MgCdZn3Te5 [Imm2] | PET-MAD-S 1.6 (machine-learned potential) | formation energy: -0.68 eV/atom
HfNi2Ru4Zn [Amm2] | GGA-PBEsol | formation energy: -0.05 eV/atom
PtTe [P63/mmc] | PET-OMat-S (machine-learned potential) | formation energy: -0.22 eV/atom
IrNiCu4 [P4/mmm] | LDA (remark: doubtful: it includes the strain energy of another functional's geometry) | formation energy: 0.10 eV/atom
SrSbO3 [C2/m] | PBEsol+D3 (remark: doubtful: it includes the strain energy of another functional's geometry) | formation energy: -2.16 eV/atom
HfZr2TiS8 [C222] | SevenNet-l3i5 (machine-learned potential) | formation energy: -1.35 eV/atom
IrGa2O6 [Pnnm] | N12 (remark: doubtful: it includes the strain energy of another functional's geometry) | formation energy: -1.22 eV/atom
CdHg5S2Se4 [P1] | PET-OMAD-S (machine-learned potential) | formation energy: -0.26 eV/atom
Sc2Zr2Se3S3 [Pm] | mBEEF | formation energy: -1.74 eV/atom
CoNi3Cu2 [P3m1] | PET-OMat-S (machine-learned potential) | formation energy: 0.01 eV/atom
Cs2KAu3C6 [C2/m] | HSE06 | formation energy: 0.15 eV/atom
Y2Ni2Sn [P4/mbm] | MS-B86bl (remark: doubtful: it includes the strain energy of another functional's geometry) | formation energy: -0.60 eV/atom
Pd3Pt3NiSn [Amm2] | r²SCAN | formation energy: -0.20 eV/atom
Hf2InN [R3m] | r²SCAN | formation energy: -1.12 eV/atom
In5AlN4P2 [P3m1] | GGA-PBEsol | formation energy: -0.06 eV/atom
In3S4 [Fd-3m] | PET-MAD-S 1.6 (machine-learned potential) | formation energy: -0.71 eV/atom